compound  symmetry  case  theory  result
MoP  P-6m2  free-standing 0.95 nm diameter [2-1-10] nanowire, 16 atoms per repeat, as Mo8P8  r²SCAN  broken-bond fraction of the ideal bulk-truncated structure (bulk bonds ≤ 2.94 Å) 25 %; fraction of atoms with CN < CN_bulk in the ideal bulk-truncated structure 62 %
gold  Fm-3m, No. 225  freestanding NW (wire axis ∥ [110], D = 1.04 nm), 14 atoms/cell  r²SCAN  broken-bond fraction of the ideal bulk-truncated structure (bulk bonds ≤ 3.5 Å) 25 %; fraction of atoms with CN < CN_bulk in the ideal bulk-truncated structure 71 %